We ran DFT-r2SCAN on tetragonal YPdGa₅ (space group P4/mmm, no. 123) and found that its absorption of a small sphere in water (400 to 700 nm) is 13 μm²/μm³ and its absorption of a small sphere in water (700 to 1350 nm) is 4.6 μm²/μm³.